Computed values

Crystal; Symmetry; Case; Theory; Remark; Result
InGaZnO4 (amorphous, quench rate = 3 K/ps); -; "O atom (bonded to 2 In and 1 Zn; 3.56 Å from the defect) at an O vacancy holding one H (charge -1; as H on metal; the missing O was bonded to 1 In, 1 Ga and 2 Zn; nearest metals Ga at 1.2 Å, Ga at 1.7 Å, Ga at 2.8 Å, Zn at 3.0 Å and In at 3.3 Å)"; r²SCAN; "not checked against measurements; a learned potential made the glass; it may ionize in a larger cell; metals trap two of the electrons, and in HSE06 such forms are almost never as stable as charge +1; without the cell's charged background, about 0.2 eV higher per unit of positive charge; with the core hole its sign may differ"; "initial-state O 1s core-level binding energy shift relative to the O average in the defect-free film -0.44 eV; O 1s binding energy shift in the initial-state approximation, relative to the same atom without the defect -0.02 eV"
Cu self-diffusion along the Σ7 (111) twist grain boundary in fcc Cu; -; -; RPBE; the same calculation in r2SCAN missed its lab check; "activation energy for Cu vacancy migration along [3-2-1] 0.58 eV; activation energy for Cu vacancy migration along [14-5] 0.58 eV; Cu SIA migration energy along [3-2-1] 0.13 eV; Cu SIA migration energy along [14-5] 0.13 eV"
amorphous TiO2 with 4.1×10¹⁴ OH/cm²; -; bis(cyclopentadienyl)dimethylhafnium adsorbed, supercell area of 1.46 nm²; ωB97M-V//r2SCAN+rVV10; "not checked against measurements; one patch of a glass that a learned potential made"; molecular adsorption energy, E(surface + molecule) − E(surface) − E(molecule) -1.21 eV
amorphous multicomponent oxide with In, Ga and Zn cations in a mole ratio of 1:3:6; -; "Zn atom (neighbours O at 1.90, 1.92, 1.96 and 2.40 Å; nearest metal Ga at 2.96 Å; 4.17 Å from the defect) at an O vacancy holding one H (charge 0; as H on metal; the missing O was bonded to 2 Ga and 1 Zn; nearest metals Ga at 1.8 Å, Zn at 2.0 Å, Ga at 2.4 Å, Zn at 2.5 Å and Zn at 3.1 Å)"; r²SCAN; "not checked against measurements; a learned potential made the glass; it may ionize in a larger cell; the isotropic part lacks core polarization; this form is never the stable one in HSE06"; "⁶⁷Zn isotropic hyperfine parameter A_iso 17.0 MHz; principal ⁶⁷Zn HFCC (smallest in magnitude) 16.1 MHz; ⁶⁷Zn hyperfine tensor eigenvalue of second-largest magnitude 16.5 MHz; largest-magnitude principal value of the ⁶⁷Zn hyperfine tensor 18.5 MHz"
single water molecule incorporated molecularly or as two hydroxyl groups in amorphous indium gallium zinc oxide (In:Ga:Zn = 4:2:3); -; -; HSE06 (relaxed in HSE06); "a learned potential made the glass; not checked against measurements, and a related check on crystals missed"; standard deviation over sites beside voids of the energy as two hydroxyls less that as the whole molecule 0.28 eV
a free-standing (011) film of 6 cation layers cut from polar orthorhombic (Pca21) ZrO2; -; polar axis c, with 1 × (F⁻ added on the positive face and O replaced by F on the negative face) per 38 Å² cell; one-shot HSE06 on r2SCAN+rVV10 orbitals and geometries; "not checked against measurements; the k-mesh can miss a band edge"; "ionization energy I at the face with positive polarization charge 8.91 eV; ionization energy of the negative polar surface 7.05 eV; depth of the conduction band minimum below the vacuum level of the positive polar face 3.73 eV; electron affinity (negative polarization face) 1.87 eV; theoretical bandgap (counting any surface states) 5.18 eV"
H-terminated Si(001)-(2×1) except at the reaction site; -; "reaction SiH2CH3* + H* → SiH2* + CH4(g) (elimination from an adsorbed fragment; the group's CH3 leaves with the other site's H) at neighbouring atoms of two dimers in one row (Ge-SiH2CH3 and Ge-H), surface supercell of 2.36 nm²"; rev-vdW-DF2//r2SCAN+rVV10; not checked against measurements; activation energy 2.35 eV
cubic zinc-blende AlN with 25% of the cations substituted by Zn and 25% by Zr; -; no applied stress, one SQS realization with cell contents Al24Zn12Zr12N48; GGA-PBEsol; not checked against measurements; unit-cell edge length a 4.569 Å
adsorbate-free Ag(111); -; etch step HF(g) → F (on 1 Ag) + H (on 3 Ag) (HF breaking its H-F bond), cell area 1.15 nm²; r2SCAN+rVV10; -; "change in zero-point energy from the adsorbed state to the transition state -0.15 eV; ΔZPE‡ (separated reactants → TS) -0.15 eV; ZPE correction to the adsorption energy before reaction 0.01 eV; zero-point correction to ΔEr, infinitely separated reactants to product -0.08 eV"
AlN in the NaCl (B1) structure containing 8.33% yttrium on the metal sites; -; no applied stress, one SQS realization with cell contents Al44Y4N48; r2SCAN+rVV10; -; V/N_cation 17.64 Å^3
reaction Ti(N(CH3)2)4* → Ti(N(CH3)2)3* + N(CH3)2* on Si-terminated C54-TiSi2(111) precovered with 17.6 Ti per nm²; -; A = 1.82 nm²; RPBE//rev-vdW-DF2; "the barrier may be too high, as the path starts above the reactants' lowest state; the program warned about an electronic state; the clean surface was searched harder than the layer; it binds differently on the clean surface"; ΔETS relative to the clean surface (gas-phase reference for both) -0.61 eV
amorphous indium-zinc oxide (1:2 In:Zn); -; "Zn atom (bonded to 4 O; 3.77 Å from the defect) at an O vacancy holding one H (charge -1; as H on metal; the missing O was bonded to 1 In and 2 Zn; nearest metals Zn at 1.8 Å, Zn at 2.0 Å, In at 2.2 Å, In at 3.2 Å and Zn at 3.3 Å)"; r²SCAN; "not checked against measurements; a learned potential made the glass; it may ionize in a larger cell; metals trap two of the electrons, and in HSE06 such forms are almost never as stable as charge +1; without the cell's charged background, about 0.2 eV higher per unit of positive charge; with the core hole its sign may differ"; "initial-state Zn 1s core-level binding energy shift relative to the Zn average in the defect-free film -0.03 eV; Zn 1s binding energy shift in the initial-state approximation, relative to the same atom without the defect -0.24 eV"
bare molybdenum(110); -; reaction Hf(OtBu)4 → Hf(OtBu)3* + OtBu* (Hf(OtBu)4 = tetrakis(tert-butoxo)hafnium), supercell area 1.54 nm², p_gas = 10 Pa; transition-state theory on r2SCAN+rVV10; this method missed its lab check on sticking probabilities; "activation energy for reaction out of the adsorbed state from the Arrhenius equation at 250 °C 0.44 eV; log10 A (s⁻¹), reaction from the adsorbed state, 250 °C 13.6; log10 of the rate constant from the adsorbed state in s⁻¹ at 250 °C 9.3; common logarithm of the rate coefficient for the reverse process (per second) at 250 °C 2.3; log10 of the probability of reaction per gas-surface collision at 250 °C 0.0"
bare Ru(0001); -; ordered monolayer of the carboxylic acid C7H6O2 (R-COOH → RCOO* + ½ H2, R = phenyl), 3.97 molecules per nm², 2 per cell; optB88-vdW on rev-vdW-DF2 geometries; not checked against measurements; per-molecule reaction energy ΔEr (from the uncoated surface and gaseous reactant, ΔEr < 0 favorable) -1.92 eV
CCHCHCHCCH2CH2CO* + O* → CCHCHCHCCHCH2CO* + OH* step on the (211) surface of Rh; -; -; RPBE//rev-vdW-DF2; not checked against measurements; reaction energy for separately adsorbed reactants and products -0.14 eV
amorphous Ga-Zn oxide (Ga:Zn = 1:5); -; "H atom (neighbours Ga at 1.64 Å (which has 3 O), Zn at 1.79 Å (3 O); nearest O at 2.73 and 2.77 Å) at an O vacancy holding one H (charge +1; as H on metal; the missing O was bonded to 1 Ga and 2 Zn; nearest metals Ga at 1.9 Å, Zn at 2.0 Å, Zn at 2.6 Å, Zn at 2.8 Å and Zn at 2.9 Å)"; HSE06 on r2SCAN geometries; "such values missed their lab check, which had only other elements; a learned potential made the glass; includes a lasting rearrangement of the glass"; "nuclear quadrupole coupling constant C_Q of ²H 0.076 MHz; ηQ 0.20"
clean RuAl(110); -; "C atom (bonded to O and Ru, and to 2 Ru and Al of the surface; one of 3 alike) of intact adsorbed tricarbonyl(2,3-dimethylbutadiene)ruthenium, θ = 1.00 nm⁻²"; RPBE ΔSCF on r2SCAN+rVV10 geometries; "not checked against measurements; at best metastable, as a reacted form is lower"; C 1s CLS with the bare-surface work function added, vs. gaseous Ru(dmbd)(CO)3 (C site bonded to O and Ru) -2.74 eV
ZrN; Fm-3m; substrate-free layer, 0.66 nm thick, parallel to the (111) plane, 5-atomic-layer slab with two Zr-terminated surfaces; PBEsol on rescaled r2SCAN geometries; -; "maximum atomic magnetic moment 0.41 μ_B; minimum local magnetic moment (negative if antiparallel to the largest) -0.03 μ_B; Σμ_i over all atoms in the 5-atom cell 0.79 μ_B"
polar Pca2₁ HfO2 with cation-site Ta and anion-site N fractions of 12.5% and 6.25% respectively; -; unstressed, one Hf28Ta4O60N4 special quasi-random structure, single-domain, long axis labelled 1, positive 3 along the polarization relative to the fluorite parent phase; HSE; not checked against measurements; "piezoelectric charge constant d33 -0.9 pm/V; piezoelectric charge constant d31 -4.9 pm/V; piezoelectric charge constant d32 -1.6 pm/V; piezoelectric charge constant d15 -4.4 pm/V; piezoelectric charge constant d24 6.1 pm/V; d33,f (clamped film, along c) -2.69 pm/V"
m-HfO2; -; S incorporated on the O sublattice, charge +3, spin 1/2, on the O site with 3 Hf at a mean 2.08 Å, about C1 symmetry, nucleus: S with 2 O at 1.70 to 1.98 Å and 3 Hf at 2.49 to 2.84 Å, part of the defect and with the most spin; DD-PBE0 on HSE06 geometries; this charge is never the stable one; spin density integrated over the atom's Voronoi cell 0.494 electrons
β-Si3N4(0001) with 6.0 OH and 6.0 NH per nm²; -; dicarbonyl(cyclopentadienyl)(ethyl)ruthenium adsorbed, 1.50 nm² cell, gas at 10 Pa; transition-state theory on optB88-vdW//r2SCAN+rVV10; "not checked against measurements; the slab has a lower form"; common logarithm of the fraction of sites occupied by the intact molecule at equilibrium at 250 °C, disregarding reactions -6.6
TeO2Br + Br channel of gas-phase TeO2Br2 dissociation; -; -; CCSD(T)//ωB97X-D3(BJ); not checked against measurements; bond cleavage energy at 0 K 1.77 eV
TiN(111), with a full layer of O in the places of the next N, and H on one O in three; -; adsorbed atomic N, coverage 1.08 per nm²; r2SCAN on r2SCAN+rVV10 geometries; "an idealized termination; a bond of the surface opens"; adsorbate-modified work function 3.81 eV
amorphous Si2N2O with 1.7 NH2, 3.4 OH and 3.4 NH per nm²; -; etch step (*NH)2(*O)SiF + HF(g) → (*NH)(*O)SiF2 + *NH2 (HF breaking the Si-N back bond), at the Si that starts bonded to F at 1.59, O at 1.64, N at 1.69 and N at 1.71 Å, whose 1.71 Å bond breaks, 1.18 nm² cell; rev-vdW-DF2//r2SCAN+rVV10; "not checked against measurements; its edge-sharing tetrahedra may be unusually reactive; one patch of a glass that a learned potential made; one site of one small amorphous model; the surface is metastable, as it has a lower form"; reaction energy from separated reactants to product -1.11 eV
2H-MoSe2; -; interstitial As atom; HSE; "a lower state may be missing; a further charge may be stable; this method missed its lab check"; lowest stable charge state q -1 e
reaction Ti(cyclo[CCHCHCHCH])Cl3* → TiCl3* + cyclo[CCHCHCHCH]* on Al-terminated γ-TiAl(110); -; -; harmonic transition-state theory on optB88-vdW//rev-vdW-DF2; the same calculation in rev-vdW-DF2 missed its lab check on barriers; "log10 of the forward rate constant in s⁻¹ at 200 °C 7.3; log10 of the forward rate constant in s⁻¹ at 300 °C 8.3; log10 of the forward rate constant in s⁻¹ at 400 °C 9.0; log10 of the reverse rate coefficient in s⁻¹ per surface site at 300 °C, for unit coverages of the reacting species 11.7"
Co(C6H5O7)(OH)(H2O)2²⁻ (aq); -; "distorted octahedral, quartet, ligand bound by 1 alcohol OH and 2 carboxyl O, protonated at coordinated alcohol O; ligand, in any protonation state: citrate"; ωB97M-V/SMD//B3LYP-D4 with no outer waters; -; "WBI(Co–O_carboxyl) 0.19; Wiberg bond order from Co to the ligand's alcohol OH 0.14; WBI(Co–OH) 0.30; smallest Co–O(water) Wiberg bond index (WBI) 0.08; greatest Co–Ow Wiberg index among the water ligands 0.13"
gaseous GeH3(NHMe); -; -; PBE0-D3(BJ); -; "μ 0.85 D; energy of the highest occupied molecular orbital -6.68 eV; theoretical HOMO-LUMO energy gap 6.43 eV; vibrational zero-point energy 203.1 kJ/mol; standard absolute molar entropy, 298 K 315 J/(mol K); harmonic ν̃ of the most intense IR band 2085 1/cm"
zinc-blende GaAs; F-43m; As on Ga's site next to a vacancy of Ga, in its lowest form at each charge; r²SCAN; -; "lowest eigenvalue of the elastic dipole tensor in charge state -1, with the Fermi level at the VBM (positive for lattice expansion) -7.2 eV; elastic dipole P_mid (intermediate eigenvalue, positive for outward expansion of the crystal), charge -1, EF = VBM -6.1 eV; highest principal component of the elastic dipole tensor, P_max (charge state -1, Fermi level at the valence band maximum, positive for expansion of the host) -5.2 eV"
bare MgO(100); -; "etch step *Mg + *OH + HBr(g) → *Mg-Br + H2O(g) (HBr turning OH into H2O; once the site has reacted with 1 HBr), 1.41 nm² cell"; transition-state theory on RPBE//r2SCAN+rVV10; "not checked against measurements; a barrierless path may exist; the products lie above the transition state"; "log10 of the rate of passage through the TS in s⁻¹ per free site from the gas-phase reactant at 1 Torr and 250 °C -3.7; log10 of the rate of passage through the TS in s⁻¹ per free site from the gas-phase reactant at 1 Torr and 600 °C -0.9; log base 10 of the per-second reaction rate constant of the adsorbed species at 25 °C -2.5; log base 10 of the per-second reaction rate constant of the adsorbed species at 250 °C 4.2; log base 10 of the per-second reaction rate constant of the adsorbed species at 600 °C 7.7"
ZrSiO4; I4_1/amd; O vacancy, q = +2; r²SCAN; such values missed their lab check; "initial-state O 1s core-level binding energy shift relative to the pristine crystal for an atom 2.3 Å from the defect center 0.78 eV; initial-state O 1s core-level binding energy shift relative to the pristine crystal for an atom 2.5 Å from the defect center 0.99 eV; O 1s BE(defective) − BE(pristine), initial state only, 2-atom mean for the lower-valued of 2 kinds of site at 2.7 Å from the defect centre 0.38 eV; O 1s BE(defective) − BE(pristine), initial state only, 2-atom mean for the higher-valued of 2 kinds of site at 2.7 Å from the defect centre 0.58 eV; initial-state chemical shift of the O 1s binding energy with respect to the defect-free host, averaged over 2 atoms located 2.8 Å from the center of the defect 0.68 eV; initial-state chemical shift of the O 1s binding energy with respect to the defect-free host, averaged over 2 atoms located 3.1 Å from the center of the defect 0.51 eV"
the gas-phase reaction SiFI3 → SiFI2 + I; -; -; a collision-limit estimate on ωB97M-V//PBE0-D3(BJ) with Lindemann falloff; not checked against measurements; log10 of the upper-bound rate coefficient in s⁻¹ (300 °C, 100 Pa N2 buffer gas) -10.3